Computed values

At the r2SCAN meta-GGA level, Pd2Si [P-62m] (Fe2P-type structure, in tension along [2-1-10], other stresses relaxed) shows a volume change at 1% tensile strain of 0.1 %, a volume change at 2.5% tensile strain of 0.4 %, a volume change at 5% tensile strain of 0.9 %, a volume change at 7.5% tensile strain of 1.4 %, a volume change at 10% tensile strain of 2.0 % and a volume change at 12.5% tensile strain of 2.5 %. At the rev-vdW-DF2 level, CH2C adsorbed on the Al-terminated Ni2Al3(10-11) surface shows a closest C(ads)–Al(surf) contact of 2.01 angstrom, a C–C bond length in the adsorbate of 1.52 angstrom and a d(C–H) in the adsorbate of 1.10 angstrom. According to HSE06 hybrid DFT, nitrogen vacancy near the Si3N4/Si(111) interface (a-Si3N4 side, 4.5 Å from interface 1, site with 3 Si nearest neighbors) (remark: one site in one model; this method missed its lab check) has an A_iso(29Si) of the atom with the highest spin population, q = 0 of -588.8 MHz. At the r2SCAN on r2SCAN+rVV10 geometries level, one H2 molecule in amorphous Ta3N5 (remark: not checked against measurements; a learned potential made the glass; for the intact gas, which may also react with the glass; may be too low, as a cell with no path isn't counted) shows a median permeation activation energy EP (2 cells, maximum along the most favorable pathway through the glass, measured from the free gas) of 1.87 eV and an energy barrier for diffusion along the easiest path through the glass (highest point minus lowest-energy site, median of 2 supercells) of 1.74 eV. At the DFT (PBEsol) level, Ir₁ on the siloxane-bridged α-quartz SiO2(0001) surface (remark: the same calculation in r2SCAN+rVV10 missed its lab check on barriers) shows a lowest hopping diffusion barrier of 1.481 eV. According to LAK on r2SCAN geometries, an H atom (neighbours Ga at 1.55 Å (which has 4 O), Ga at 2.20 Å (3 O); nearest O at 2.56 and 2.61 Å) at an O vacancy holding one H (charge -1; as H on metal; the missing O was bonded to 3 Ga; nearest metals Ga at 1.9 Å, Ga at 2.0 Å, Ga at 2.5 Å, Ga at 2.9 Å and Zn at 3.0 Å) in amorphous oxide of Ga and Zn in the atomic ratio 5:1 (remark: such values missed their lab check, which had only other elements; a learned potential made the glass; metals trap two of the electrons; includes a lasting rearrangement of the glass) has a ²H C_Q of 0.085 MHz and an EFG tensor asymmetry of 0.07. According to HSE06 hybrid DFT, Nb_{Zr}–F_{i} in m-ZrO2 (charge -1, spin 1/2, about C1 symmetry, nucleus: Zr with 7 O at 2.05 to 2.30 Å, 3.38 Å from the atom with the most spin) (remark: hardly checked against measurements for such a metal; the isotropic part is numerically unsure by about 3 MHz; the isotropic part lacks core polarization) has an isotropic ⁹¹Zr HFCC of -5.22 MHz. According to HISS + one-dimensional multiphonon theory with HSE06 coupling, N_{O} in zircon-type ZrSiO4 (total magnetization (μB): 1 for q = +2, 0 for q = +1, metastable minimum for q = +1) (remark: one charge is never the lowest (negative U); the same atoms are lower as another defect; such values missed their lab check badly, and real capture can be far faster) has a σp(T = 300 K) for direct multiphonon capture of a hole at a defect of charge +1 of 2.2e-19 cm².